Computed values

Q: What does hybrid DFT (HSE06) give for thortveitite (Sc2Si2O7) [C2/m] (-1.5% biaxial strain in the (100) plane)?
A: The theoretical lowest direct band-gap energy E<sub>dir</sub> is 6.725 eV, the ΔE vs. the undeformed cell is 4.397 meV per atom and the average in-plane stress (tensile positive) is -4.101 GPa.

Task: estimate the GW (G0W0 from r²SCAN) result for SeOF2 [Pca21] (at 8 GPa).
Answer: theoretical lowest direct band-gap energy E<sub>dir</sub> 5.671 eV

Q: What does hybrid DFT (HSE06) give for NbKS<sub>3</sub> [R-3]?
A: The theoretical lowest direct band-gap energy E<sub>dir</sub> is 2.126 eV.

Task: estimate the DD-RSH-CAM result for Zn<sub>5</sub>MgS<sub>3</sub>Se<sub>3</sub> [P3m1] (biaxially strained by +2.4% in the (0001) plane).
Answer: theoretical lowest direct band-gap energy E<sub>dir</sub> 3.362 eV